Simulation summary

Compound & Space group & System & Functional & Remark & Result \\
\hline
α-quartz silicon(IV) oxide & P3_221, #154 & defect pair of B substituting for Si and F substituting for O, charge -1, spin 1/2, about C1 symmetry, nucleus: O with 2 Si at 1.61 Å, 3.91 Å from the atom with the most spin & HSE06 & this charge is never the stable one & net p spin on the atom (in its PAW sphere) 0.002 electrons \\
amorphous In-Ga-Zn oxide (In:Ga:Zn = 5:1:3) & - & Zn atom (bonded to 5 O; 3.97 Å from the defect) at an O vacancy (charge +2; the missing O was bonded to 1 Ga and 2 Zn; nearest metals Zn at 2.4 Å, Zn at 2.5 Å, Ga at 2.7 Å, In at 2.9 Å and Ga at 3.4 Å) & LAK on r²SCAN geometries & such values missed their lab check; a learned potential made the glass & quadrupole coupling C_Q of ⁶⁷Zn 20.9 MHz \\
gas-phase reaction TiBr(OMe)3 → Ti(OMe)3 + Br & - & - & CCSD(T)//PBE0-D3(BJ) & - & bond dissociation enthalpy at 298 K 356.9 kJ/mol \\
low-density amorphous InGaZnO4 (5.24 g/cm³) & - & In atom (neighbours O at 2.09, 2.10, 2.15, 2.28, 2.34 and 2.40 Å; nearest metal Zn at 3.17 Å; 2.78 Å from the defect) at interstitial H (charge +1; as a hydroxyl; nearest metals Zn at 2.5 Å, Zn at 2.5 Å, In at 2.8 Å, In at 2.8 Å and Ga at 2.9 Å) & LAK ΔSCF on r²SCAN geometries & not checked against measurements; a learned potential made the glass; includes a lasting rearrangement of the glass; without the cell's charged background, about 0.2 eV higher per unit of positive charge & core-level In 3d binding-energy shift (relative to its element's mean in the defect-free film) 0.27 eV \\
the reaction CH3CH2CH2CH3* → CH3CH2CH2CH2* + H* on Ru(10-15) & - & - & rev-vdW-DF2 & not checked against measurements & reaction energy (each species adsorbed separately) -0.33 eV \\
GeH(SiH3)2-GeH3 + HF reaction in water (Ge-Ge cleavage, SiGe cluster model) & - & 3 extra explicit H2O, [etchant] = 1 M, direct route, no adduct & LC-ωPBE-D3(BJ)/SMD//B3LYP-D4 & this method missed its lab check; ωB97M-V's barriers for Ge and SiGe are far above those from measured etch rates & Gibbs energy barrier at 25 °C (largest rise from the reactants or any minimum reached first) 181.6 kJ/mol; log10 of the Eyring rate per bond in s⁻¹ (25 °C, 1 mol/L of etchant) -19.0 \\
monoclinic HfO2 & P21/c & Ru on Hf's site, charge +1, spin 3/2, about C1 symmetry, nucleus: Hf with 7 O at 2.03 to 2.22 Å, 3.18 Å from the atom with the most spin & r²SCAN on HSE06 geometries & - & net spin on the atom (in its Voronoi cell) 0.003 electrons \\
gas-phase dissociative ionization e⁻ + GaMeI2 → GaMeI + I⁺ + 2 e⁻ & - & - & PBE0-D3(BJ)//ωB97X-D3(BJ) & not checked against measurements & thermochemical threshold energy at 0 K 13.45 eV \\
diamond-cubic Ge & Fd-3m & interstitial Ru, with the pure elements as reservoirs & rev-vdW-DF2 with HSE06 band edges & an unsure finite-size correction; a lower state may be missing; not checked against measurements & formation energy with Fermi level in mid gap 3.06 eV; most stable charge with Fermi level in mid gap -1 e \\
surface product of WF6 + N-H* → N-WF5* + HF on a-Si3N4 with 4.3 NH2 and 4.3 NH sites per square nanometer & - & reaction WF5* + H2 → WHF4* + HF, A = 1.16 nm² per cell & rev-vdW-DF2//r²SCAN+rVV10 & not checked against measurements; its edge-sharing tetrahedra may be unusually reactive; one patch of a glass that a learned potential made; the precursor's own reaction is doubtful; the products lie above the transition state; the slab has a lower form & activation barrier (from the adsorbed state) 0.92 eV; transition-state energy (relative to the separated reactants) 0.83 eV \\
N2 adsorbed on CN-precovered Mo(110) with 5.3 CN per nm² & - & in-plane cell area 1.12 nm² & optB88-vdW//rev-vdW-DF2 & the same calculation in rev-vdW-DF2 missed its lab check on clean surfaces & adsorption energy (negative if bound) -0.59 eV; change in adsorption energy from the clean surface (positive if weaker) 0.91 eV \\
gaseous CH2CHCHO & - & - & PBE0-D3(BJ) & - & dipole moment 3.36 D; HOMO energy -7.61 eV; calculated HOMO-LUMO gap 5.67 eV; zero-point energy 161.5 kJ/mol; standard entropy at 298 K 278 J/(mol K) \\
CaF2(111) & - & reaction Ca(CH3)* + F* + Al(CH3)3(g) → Ca(CH3)2* + AlF(CH3)2(g) at a top Ca atom (originally bonded to 7 F), surface area of 1.52 nm² per cell & HSE06-D3(BJ)//r²SCAN+rVV10 & not checked against measurements & reaction energy of the ligand's uptake 1.03 eV \\
silicon (100)-(2×1) with a single fluorine on each dimer atom & - & etch step F2(g) → F (on a further Si and a further Si) + F (on a further Si), with the surface's Si-Si parted (the first reaction of F2 near the Si-Si back bond of (*Si)SiF3; once the site has reacted with 2 F2; Ge in place of one of the site's Si neighbours), surface area of 1.18 nm² per cell & HSE06-D3(BJ)//r²SCAN+rVV10 & r2SCAN+rVV10 missed its lab check on barriers; another bond may react more easily; the saddle may be that of another motion & activation barrier (from the adsorbed state) 0.09 eV; transition-state energy (relative to the separated reactants) 0.04 eV; overall barrier (largest rise from any state to a later one) 0.09 eV \\
4H-carborundum & - & diffusion of Si-site Ga via Si vacancies, path: the lowest for long-range travel within one plane, charge -1 & HSE06 & a rival form or path lies close; the pair may not be bound; the supercell may bias an open shell's anisotropy; not checked against measurements & slope of the migration barrier with tensile biaxial strain in the (001) plane -321 meV/%; slope of the migration barrier with tensile strain under uniaxial stress along [100] (minimum over orientations) -192 meV/%; slope of the migration barrier with tensile strain under uniaxial stress along [100] (maximum over orientations) -21 meV/% \\
Hf(OEt)4 adsorbed on amorphous Al2O3 with 7.2 OH per nm² & - & undissociated, 0.45 molecules/nm² & r²SCAN+rVV10 & one small patch, and a learned potential made the glass; the surface is metastable, as it has a lower form; a bond of the surface opens & shortest bond from adsorbate Hf to surface O 2.32 Å; shortest bond from adsorbate O to surface Al 1.84 Å; largest change in Hf-O bond length on adsorption 0.314 Å; largest change in C-O bond length on adsorption 0.029 Å \\
the gas-phase reaction In(acac)3 + NH3 → In(NH2)(acac)2 + Hacac & - & acac: acetylacetonato & ωB97M(2)//ωB97M-V & not checked against measurements; the saddle lies below the separated products; the barrier from the reactants' complex may be much higher & activation enthalpy at 298 K (one step, from separated reactants) 86.3 kJ/mol \\
amorphous In-Zn oxide (In:Zn = 5:1) & - & In atom (bonded to 4 O; 2.99 Å from the defect) at an O vacancy (charge 0; the missing O was bonded to 3 In and 1 Zn; nearest metals In at 1.8 Å, Zn at 2.4 Å, In at 2.6 Å, In at 2.7 Å and In at 3.0 Å) & r2SCAN & such values missed their lab check, which had only other elements; a learned potential made the glass; it may ionize in a larger cell & quadrupole coupling C_Q of ¹¹⁵In 284 MHz; field-gradient asymmetry η 0.41 \\
hydroxylated β-Ga2O3(010) with 5.8 terminal and 5.8 bridging OH/nm² & - & reaction O-GaEt2* + H2O → O-GaEt(OH)* + C2H6 (co-reactant's ligand exchange; following O-H* + GaEt3 → O-GaEt2* + C2H6; the grafted Ga is bonded to one O and one OH of the surface), A = 1.37 nm² per surface cell & transition-state theory on HSE06-D3(BJ)//r²SCAN+rVV10 & r2SCAN+rVV10 missed its lab check on barriers; a higher saddle may lie on the way; a lower path may exist; the barrier may be largely the molecule's release from another site & log10 of the rate constant of crossing the barrier in s⁻¹ (from the adsorbed state, 300 °C) 1.0; log10 of the rate constant of crossing the barrier in s⁻¹ (from the adsorbed state, 400 °C) 2.7 \\
CC(O)CHC(C)O on the (211) surface of rhodium & - & - & optB88-vdW//rev-vdW-DF2 & the same calculation in rev-vdW-DF2 missed its lab check & formation energy (against CH4(g), H2O(g) and H2(g)) 5.89 eV \\
splitting of a free CoI(CO)2 molecule into neutral Co(CO)2 and I fragments & - & - & B2GP-PLYP-D3(BJ)//ωB97X-D3(BJ) & not checked against measurements; the double hybrid and the other functionals disagree; spin-contaminated & bond dissociation energy at 0 K 1.90 eV \\
rutile TiO2 codoped with 1 Zn_Ti and 2 Sb_Ti per 8 f.u. & - & stress-free orthorhombic cell (Imm2), most stable ordering examined, axes of the rutile prototype with a ≤ b, constant-strain values for one domain at 0 K & r²SCAN+rVV10 with PBEsol's Born charges and ε∞ & this method missed its lab check; the cell is polar, so this may be a frozen ferroelectric's response; undoped rutile TiO2 comes out much too soft & permittivity between fields of ±1 MV/cm (along b) 96.2; polarization induced by 1 MV/cm (along b) 8.43 μC/cm²; energy density stored at 1 MV/cm (along b) 3.63 J/cm³ \\
gaseous AlMe3(PMe3)⁺ & - & doublet, cation of: trimethyl(trimethylphosphine)aluminium & ωB97X-D3(BJ) & - & zero-point energy 6.000 eV \\
the aqueous cleavage of the Y-O bond of Y(OH)2(H2O)-OSi(OH)3 (a cluster model of a silicate of Y) by water & - & 3 further explicit waters, in pure water, hydrolysis & LC-ωPBE-D3(BJ)/SMD//B3LYP-D4 & this method missed its lab check; the change with temperature is unreliable; the metal has fewer neighbors than in many solids, so may react far more easily than its film; the metal may hold too few waters; ωB97M-V's barriers on metals are below measured ones; forms with a further bridge, which can be much lower, were left out & log10 of the Eyring rate per bond in s⁻¹ (80 °C, in pure water) 5.9; log10 of the Eyring rate per bond in s⁻¹ (160 °C, in pure water) 6.9 \\
Si-Cl bond scission by HF in the halogen-etched Si model cluster Si(SiH3)3-Cl in water & - & with 3 extra explicit water molecules and 1 M etchant, via an associative route & LC-ωPBE-D3(BJ)/SMD//B3LYP-D4 & this method missed its lab check & Gibbs energy of the reactant complex relative to the separated reactants (25 °C) 26.7 kJ/mol; Gibbs energy of the first transition state relative to the separated reactants (Si-F forms, 25 °C) 31.3 kJ/mol; Gibbs energy of the intermediate relative to the separated reactants (adduct, 25 °C) 25.0 kJ/mol; Gibbs energy of the product complex relative to the separated reactants (25 °C) 1.3 kJ/mol \\
CaCu2Ge2 & I4/mmm, #139 & - & r2SCAN & not checked against measurements & ballistic conductance per area (across the (001) plane) 0.691 ×10¹⁵ S/m²; ballistic conductance per area (across the (100) plane) 0.541 ×10¹⁵ S/m²; ballistic conductance per area (across the (110) plane) 0.541 ×10¹⁵ S/m²; ballistic conductance per area (across the (101) plane) 0.573 ×10¹⁵ S/m²; ballistic conductance per area (across the (111) plane) 0.555 ×10¹⁵ S/m²; ballistic conductance per area (mean over all planes) 0.600 ×10¹⁵ S/m² \\
the gas-phase reaction CH3CH2C(O)CHCHCCH → CHCCHCHCO + C2H5 & - & - & a collision-limit estimate on CCSD(T)//PBE0-D3(BJ) with Lindemann falloff & not checked against measurements & log10 of an upper bound on the rate constant in s⁻¹ (300 °C, in 100 Pa of N2) -9.1 \\
LiRhAl2 & Fm-3m, #225 & crystal structure from r2SCAN & r2SCAN & - & mean Fermi velocity 9.22 ×10⁵ m/s \\
bare W(110) substrate & - & ordered monolayer of the thiol C6H6S (R-SH → RS* + ½ H2, R = phenyl), grafting density 3.54 molecules/nm², 1 per simulation cell & optB88-vdW on rev-vdW-DF2 geometries & not checked against measurements; noisy by about 0.05 eV & work function of the uncoated surface 5.05 eV \\
Si3Ge (P-4m2) with Sn on 0.694% of the Si sites (2.5×10²⁰ cm⁻³) & - & ordered alloy, periodic array of neutral dopants, site beside 2 Si and 2 Ge, at the undoped r2SCAN lattice, site symmetry mm2, no spin-orbit coupling & TASK on r²SCAN geometries & not checked against measurements; another form is close in energy, and other methods may prefer it & band velocity relative to the undoped band's (corrected for the array's band folding, conduction band, at the level that one electron per dopant would reach) 1; spectral weight kept by the unfolded band (conduction band, at the level that one electron per dopant would reach) 99 %; share of the band on Sn (conduction band, at the level that one electron per dopant would reach) 0.5 %; share of the band on the replaced atom before doping (conduction band, at the level that one electron per dopant would reach) 0.5 % \\
gaseous SiMe2F(NHSiMe3) & - & name: fluorodimethyl(trimethylsilylamino)silane & ωB97X-D3(BJ) & - & Si-C distance (center to ligand) 1.858 Å; Si-F distance (center to ligand) 1.620 Å; Si-N distance (center to ligand) 1.709 Å; C-Si-C angle (at the central atom) 113 degrees; C-Si-F angle (at the central atom) 106 degrees; smallest C-Si-N angle (at the central atom) 110 degrees \\
fluorite-type nickel disilicide & - & Ga substituting for Si & PBEsol & not checked against measurements & isotropic principal value of the elastic dipole (positive if it expands the crystal) 1.1 eV \\